Simulation summary

| Crystal | Symmetry | System | Method | Direction-averaged κL for 50 nm grains at 300 K from the phonon BTE with an MLIP [W/m·K] |
|---|---|---|---|---|
| SrThAsP | I4₁md | temperature: 300, grain: 50 | Boltzmann equation in PET-MAD, on a structure that the potential relaxed and DFT didn't | 3.11 |
| AgGa₂Si₂As₅ | Imm2 | temperature: 300, grain: 50 | Boltzmann equation in PET-MAD, on a structure that the potential relaxed and DFT didn't | 2.69 |
| iron(II) fluoride | P4₂/mnm | temperature: 300, grain: 50 | Boltzmann equation in PET-OMat, on a structure that the potential relaxed and DFT didn't | 6.29 |
| ordered Cd₀.₅Zn₀.₅Se | I4̄2d | temperature: 300, grain: 50 | Boltzmann equation in PET-MAD, on a structure that the potential relaxed and DFT didn't | 2.19 |